DFT results

compound & system & method & remark & a$_{iso}$ for ⁶⁹Ga [MHz] & ⁶⁹Ga hyperfine tensor principal component with the smallest absolute value [MHz] & principal ⁶⁹Ga HFCC (middle in magnitude) [MHz] & largest-magnitude ⁶⁹Ga A-tensor principal component [MHz] \\
\hline
underdense amorphous InGaZnO$_{4}$ of density 4.75 g/cm³ & Ga atom (neighbours O at 1.82, 1.82, 1.88 and 1.89 Å; nearest metal Ga at 2.93 Å; 3.99 Å from the defect) at an O vacancy holding one H (charge 0; as H on metal; the missing O was bonded to 1 In, 1 Ga and 1 Zn; nearest metals In at 2.1 Å, Zn at 2.1 Å, Ga at 3.0 Å, Ga at 3.5 Å and Zn at 3.7 Å) & r²SCAN & not checked against measurements; a learned potential made the glass; this method's Ga and In couplings were 30 to 70% too small in two measured radicals; the isotropic part lacks core polarization; this form is never the stable one in HSE06 & 27.8 & 26.3 & 26.7 & 30.3 \\
amorphous gallium zinc oxide with an atomic Ga:Zn ratio of 5:1 & Ga atom (neighbours O at 1.86, 1.87, 1.92 and 1.93 Å; H at 1.74 Å; nearest metal Ga at 2.89 Å; 1.74 Å from the defect) at an O vacancy holding one H (charge 0; as H on metal; the missing O was bonded to 2 Ga and 2 Zn; nearest metals Zn at 1.8 Å, Ga at 1.9 Å, Ga at 2.0 Å, Zn at 2.2 Å and Ga at 3.3 Å) & r²SCAN & not checked against measurements; a learned potential made the glass; it may ionize in a larger cell; this method's Ga and In couplings were 30 to 70% too small in two measured radicals; the isotropic part lacks core polarization; this form is never the stable one in HSE06 & 226 & 213 & 215 & 249 \\